Pt2Pd4B [Fddd], Fe replacing Pd, 1 in 16 by GGA-PBEsol → electronic density of states near the Fermi level (within about 0.4 eV) 0.867 states/eV per atom, electron spin polarization in an energy window around E_F -11.12 %, total magnetic moment per cell 4.351 μB, largest on-site spin moment 3.127 μB
TiSi2 [P21/m] by rSCAN → electronic density of states near the Fermi level (within about 0.4 eV) 0.266 states/eV per atom
MgLa2Pt3Sn4 [P-4m2], neutral La monovacancy, 30-atom cell by r²SCAN → electronic density of states near the Fermi level (within about 0.4 eV) 0.449 states/eV per atom
CuAuO2 [I4122], Pb substituting for Au, 1 in 8 by HISS (remark: doubtful: the cell isn't fully relaxed) → electronic density of states near the Fermi level (within about 0.4 eV) 0.226 states/eV per atom